First-principles data

Q: What does harmonic transition-state theory on RPBE//rev-vdW-DF2 give for the reaction Al(CH3CH(CH2)CH3)(Me-amd)* → Al(Me-amd)* + CH3CH(CH2)CH3* on Al/Ir-terminated IrAl(110) (Me-amd: N,N'-dimethylacetamidinate)?
A: The log10 of the forward rate constant in s⁻¹ (200 °C) is 5.7, the log10 of the forward rate constant in s⁻¹ (300 °C) is 7.2, the log10 of the forward rate constant in s⁻¹ (400 °C) is 8.2 and the log10 of the backward rate constant in s⁻¹ (300 °C, per site at unit coverages) is 0.2.

Q: What does harmonic transition-state theory on r²SCAN+rVV10//rev-vdW-DF2 give for breakdown of AlH(CH$_{3}$)Cl already adsorbed on Al-terminated θ-CuAl$_{2}$(001) into co-products AlHCl* and CH$_{3}$* (remark: the same calculation in rev-vdW-DF2 missed its lab check on barriers)?
A: The log10 of the forward rate constant in s⁻¹ (200 °C) is 6.5, the log10 of the forward rate constant in s⁻¹ (300 °C) is 7.4, the log10 of the forward rate constant in s⁻¹ (400 °C) is 8.1, the log10 of the backward rate constant in s⁻¹ (300 °C, per site at unit coverages) is 10.2 and the log10 of the reaction probability per collision from the gas (300 °C) is 0.0.